Calculations on a bilayer of BiTeCl (Te-Bi-Cl from the bottom) on BiTeCl (Cl-Bi-Te from the bottom) with its upper layer shifted 7/12 of the cell's long diagonal from AcB BaC stacking (sites lettered from the bottom, anions in capitals, AcB CbA is at 1/3) with r²SCAN+rVV10 (remark: not checked against measurements) yield a ΔE relative to AcB CbA stacking of 4.95 meV per unit cell and an interlayer distance between facing atomic planes of 3.386 angstrom.